Calculated properties

initially clean m-ZrO2(001) with 16.8 HF/nm² adsorbed (rearranged structure), periodic surface cell, 1.07 nm² in area by r²SCAN+rVV10 (remark: a rebuilt layer, which a real surface needn't reach; from a provisional projection) -> average Zr-O back-bond ICOHP before surface modification (bonds that stay intact, surface Zr that receives 3 added F) -4.19 eV, mean ICOHP of the intact Zr–O back bonds after modification, for surface Zr bonded to 3 added F -4.14 eV